First-principles data

With HSE, we obtain for an O vacancy near the interface between amorphous Al2O3 and bixbyite In2O3(001), Al2O3 on top (located in bixbyite-type In2O3 at a distance of 4.7 Å from interface 1) (remark: one site in one model; one charge is only metastable; this method missed its lab check) a transition level above valence band of bixbyite In2O3 (+1/0) of 2.71 eV.